- TiZrN2 (C2/m), R-3m order: PET-OMat-S (machine-learned potential) total-energy difference E − E(ordered C2/m) 0.495 meV atom⁻¹
- InYN2 (P2_1/m): PET-OMAD-S (machine-learned potential) bulk modulus K 164 GPa